| formula | symmetry | method | mixing enthalpy with respect to Cm Hf₂PtSe₄Te₂ and Cm Hf₂PtS₄Te₂ [meV/atom] |
|---|---|---|---|
| PtHf₂Se₂S₂Te₂ | No. 8 | rVV10 | -10.61 |